[r²SCAN] NiAl (nickel monoaluminide) (space group Pm-3m), pair of off-center substitutional O atoms on Ni sites, CsCl type structure, 108-site supercell, 2.64 Å apart, on lattice sites 2.86 Å apart, sharing no host neighbours, one O beside 1 Ni and 4 Al, one O beside 4 Al: longest of the 2 different O off-centering distances d_off = 1.42 Å, minimum O-Al distance = 1.92 Å